{"formula": "silicon vacancy on the silicon-terminated (110) face of HfSi in the FeB structure", "case": "top atoms rearranged into the most stable geometry found in the bulk-terminated surface cell", "xc": "DFT-PBEsol", "remark": "the same calculation in r2SCAN missed its lab check on pure metals' adatoms", "migration energy along [001] [eV]": 1.39, "diffusion activation energy parallel to [001], including the defect formation energy, for the stoichiometric crystal at 300 °C [eV]": 1.86, "diffusion barrier E_m perpendicular to [001] [eV]": 3.11, "E_f + E_m, diffusion ⊥ [001], stoichiometric, 300 °C [eV]": 3.58}
{"formula": "hafnium(III) nitride", "sg": "Fm3̄m", "case": "vacancy-mediated migration of silver, N-site substitutional–vacancy pair, vacancy also on the N site", "xc": "optB86b-vdW on r2SCAN geometries", "remark": "not checked against measurements; activation energies built on it missed their lab check", "migration barrier in all three dimensions [eV]": 3.30, "maximum saddle-point energy of the dopant-moving jumps, with the lowest dopant–vacancy pair as zero [eV]": 3.02}
{"formula": "α-titanium", "sg": "P6₃/mmc", "case": "migration of the fluorine interstitial, path: the lowest for long-range travel", "xc": "DFT-r2SCAN", "migration barrier [eV]": 1.45}
{"formula": "CaF2-type nickel disilicide", "case": "silicon-vacancy-assisted migration of silicon-site phosphorus, path: the lowest for long-range travel", "xc": "DFT-PBEsol", "remark": "not checked against measurements", "migration barrier [eV]": 1.30, "ΔV_m (> 0 if the migration barrier rises under compression) [Å^3]": 2.4, "strain derivative of the migration barrier for biaxial strain in the (001) plane (tensile positive), minimum over orientations [meV/%]": -36, "maximum ∂E_m/∂ε_biax over orientations, (001) plane, tensile strain positive [meV/%]": 13, "lowest (signed) strain coefficient of the migration energy among orientations, under uniaxial tension along [100] [meV/%]": -20, "largest (most positive) strain coefficient of the migration energy among orientations, under uniaxial tension along [100] [meV/%]": 9}
{"formula": "CNTi₂", "sg": "I4₁/amd", "case": "vacancy-mediated migration of ruthenium, ordered compound, not a random alloy, X_Ti–V_Ti pair (X = migrating atom)", "xc": "RPBE on r2SCAN geometries", "remark": "not checked against measurements; activation energies built on it missed their lab check", "migration barrier in all three dimensions [eV]": 3.82, "maximum saddle-point energy of the dopant-moving jumps, with the lowest dopant–vacancy pair as zero [eV]": 3.90}
{"formula": "diffusion of the Al self-interstitial along the Σ3 (111)[1-10] symmetric tilt grain boundary in CsCl-type NiAl", "xc": "DFT-PBEsol", "remark": "not checked against measurements; the defect's lowest form includes an antisite, and might come apart", "migration energy along [11̄0] [eV]": 1.42, "migration energy along [112̄] [eV]": 1.42, "lowest-direction migration energy relative to bulk [eV]": 1.09, "migration barrier in the easiest direction minus the bulk's, plus the segregation energy [eV]": -2.99}
{"formula": "calcium monosilicide", "sg": "Cmcm", "case": "V_Ca-V_Si divacancy", "xc": "DFT-PBEsol", "remark": "the same calculation in r2SCAN missed its lab check on diffusion in compounds; a lower path may exist", "migration energy along a [eV]": 2.00, "total activation enthalpy of diffusion along [100], ΔH_f + ΔH_m, at stoichiometry and 300 °C [eV]": 4.51, "migration energy E_m (∥ b) [eV]": 2.39, "b-axis diffusion activation energy, E_f + E_m, stoichiometric crystal at 300 °C [eV]": 4.90}
{"formula": "the Mo adatom on bcc Mo(211)", "case": "in a larger cell of 165 sites, ideal cut", "xc": "DFT-PBEsol", "remark": "the same calculation in r2SCAN missed its lab check", "migration energy along [1̄11] [eV]": 0.66, "diffusion barrier E_m perpendicular to [1̄11] [eV]": 1.24}
{"formula": "N₃Nb₄", "sg": "I4/mmm", "case": "vacancy-mediated migration of tungsten, Nb-site substitutional–vacancy pair, vacancy also on the Nb site", "xc": "DFT-r2SCAN", "remark": "not checked against measurements; activation energies built on it missed their lab check", "E_m in the (001) plane [eV]": 3.78, "upper bound on the 3D migration barrier [eV]": 4.66, "maximum saddle-point energy of the dopant-moving jumps, with the lowest dopant–vacancy pair as zero [eV]": 3.78}
{"formula": "nickel monosilicide", "sg": "Pnma", "case": "migration of the cobalt interstitial, cell setting with b < a < c", "xc": "DFT-r2SCAN", "remark": "not checked against measurements", "E_m in the (100) plane [eV]": 2.49, "migration barrier in all three dimensions [eV]": 2.72, "E_sol of Co at the highest saddle point (μ_Co = E_bulk) [eV]": 3.23, "energy of the true interstitial relative to the lowest-energy configuration, in which it occupies a host site [eV]": 0.36, "migration barrier for purely interstitial diffusion, without occupying a host lattice site [eV]": 2.43}
{"formula": "N₃Ta₄", "sg": "I4/mmm", "case": "vacancy-mediated migration of ruthenium, ordered compound, not a random alloy, X_Ta–V_Ta pair (X = migrating atom)", "xc": "PBEsol on r2SCAN geometries", "remark": "not checked against measurements; activation energies built on it missed their lab check", "E_m in the (001) plane [eV]": 3.59, "upper bound on the 3D migration barrier [eV]": 4.06, "maximum saddle-point energy of the dopant-moving jumps, with the lowest dopant–vacancy pair as zero [eV]": 1.38}
{"formula": "ordered Hf₀.₅Zr₀.₅O₂", "sg": "Pc", "case": "migration of the argon interstitial, an ordered alloy, path: the lowest for long-range travel along one line, charge 0", "xc": "DFT-HSE06", "remark": "depends on the cell's size; not checked against measurements", "migration barrier [eV]": 1.56}